{"formula": "amorphous In-Ga-Zn-O (In:Ga:Zn = 1:3:2)", "case": "15 O atoms (those within 4 Å of the defect) at an O vacancy (charge 0; the missing O was bonded to 1 In, 2 Ga and 1 Zn; nearest metals In at 1.6 Å, Ga at 2.0 Å, Zn at 2.1 Å, Ga at 2.2 Å and Zn at 3.6 Å)", "xc": "DFT (r2SCAN)", "remark": "not checked against measurements; a learned potential made the glass", "mean initial-state O 1s core-level shift (CLS) in binding energy vs. the same atoms without the defect [eV]": 0.06}
{"formula": "amorphous ternary oxide containing indium and gallium in a mole ratio of 1 to 5", "case": "14 O atoms (those within 4 Å of the defect) at an O vacancy holding one H (charge +1; as H on metal; the missing O was bonded to 3 Ga; nearest metals Ga at 1.9 Å, Ga at 2.2 Å, Ga at 2.5 Å, Ga at 3.4 Å and Ga at 3.4 Å)", "xc": "DFT (r2SCAN)", "remark": "not checked against measurements; a learned potential made the glass; includes a lasting rearrangement of the glass; without the cell's charged background, about 0.2 eV higher per unit of positive charge", "mean initial-state O 1s core-level shift (CLS) in binding energy vs. the same atoms without the defect [eV]": 0.28}
{"formula": "amorphous In-Ga-Zn oxide (In:Ga:Zn = 3:2:1)", "case": "12 O atoms (those within 4 Å of the defect) at an O vacancy (charge 0; the missing O was bonded to 3 In and 1 Ga; nearest metals In at 1.9 Å, In at 2.1 Å, In at 2.4 Å, Ga at 2.4 Å and Ga at 3.7 Å)", "xc": "DFT (r2SCAN)", "remark": "not checked against measurements; a learned potential made the glass; it may ionize in a larger cell", "mean initial-state O 1s core-level shift (CLS) in binding energy vs. the same atoms without the defect [eV]": -0.10}
{"formula": "amorphous In-Ga-Zn oxide (In:Ga:Zn = 2:1:2)", "case": "17 O atoms (those within 4 Å of the defect) at an O vacancy with one H 2.9 Å away (charge -1; as H on metal; the missing O was bonded to 2 Ga and 1 Zn; the metals nearest to the vacant site are In at 2.1 Å, In at 2.1 Å, Zn at 2.2 Å, Zn at 3.3 Å and Ga at 3.4 Å)", "xc": "DFT (r2SCAN)", "remark": "not checked against measurements; a learned potential made the glass; it may ionize in a larger cell; metals trap two of the electrons, and in HSE06 such forms are almost never as stable as charge +1; includes a lasting rearrangement of the glass; without the cell's charged background, about 0.2 eV higher per unit of positive charge", "mean initial-state O 1s core-level shift (CLS) in binding energy vs. the same atoms without the defect [eV]": 0.08}
{"formula": "amorphous ternary oxide containing indium and zinc in a mole ratio of 5 to 1", "case": "12 O atoms (those within 4 Å of the defect) at interstitial H (charge -1; as H on metal; nearest metals In at 1.9 Å, In at 1.9 Å, In at 3.1 Å, In at 3.3 Å and Zn at 3.4 Å)", "xc": "DFT (r2SCAN)", "remark": "not checked against measurements; a learned potential made the glass; usually not the lowest form at this charge; without the cell's charged background, about 0.2 eV higher per unit of positive charge", "mean initial-state O 1s core-level shift (CLS) in binding energy vs. the same atoms without the defect [eV]": -0.18}
{"formula": "amorphous In-Ga-Zn-O (In:Ga:Zn = 5:1:3)", "case": "16 O atoms (those within 4 Å of the defect) at an O vacancy with one H 2.4 Å away (charge -1; as H on metal; the missing O was bonded to 2 In, 1 Ga and 1 Zn; the metals nearest to the vacant site are In at 1.5 Å, In at 1.8 Å, Zn at 2.6 Å, Ga at 2.9 Å and Zn at 3.7 Å)", "xc": "DFT (r2SCAN)", "remark": "not checked against measurements; a learned potential made the glass; it may ionize in a larger cell; metals trap two of the electrons, and in HSE06 such forms are almost never as stable as charge +1; without the cell's charged background, about 0.2 eV higher per unit of positive charge", "mean initial-state O 1s core-level shift (CLS) in binding energy vs. the same atoms without the defect [eV]": -0.17}
{"formula": "amorphous ternary oxide containing indium and zinc in a mole ratio of 1 to 2", "case": "11 O atoms (those within 4 Å of the defect) at an O vacancy (charge +2; the missing O was bonded to 2 In and 2 Zn; nearest metals In at 2.4 Å, Zn at 2.5 Å, Zn at 2.7 Å, In at 2.8 Å and Zn at 2.9 Å)", "xc": "DFT (r2SCAN)", "remark": "not checked against measurements; a learned potential made the glass; includes a lasting rearrangement of the glass; without the cell's charged background, about 0.2 eV higher per unit of positive charge", "mean initial-state O 1s core-level shift (CLS) in binding energy vs. the same atoms without the defect [eV]": 0.16}
{"formula": "amorphous In-Ga-Zn-O (In:Ga:Zn = 5:1:6)", "case": "12 O atoms (those within 4 Å of the defect) at an O vacancy (charge +2; the missing O was bonded to 2 In and 2 Zn; nearest metals In at 2.2 Å, Zn at 2.5 Å, Zn at 2.5 Å, Zn at 2.9 Å and Zn at 3.2 Å)", "xc": "DFT (r2SCAN)", "remark": "not checked against measurements; a learned potential made the glass; includes a lasting rearrangement of the glass; without the cell's charged background, about 0.2 eV higher per unit of positive charge", "mean initial-state O 1s core-level shift (CLS) in binding energy vs. the same atoms without the defect [eV]": 0.14}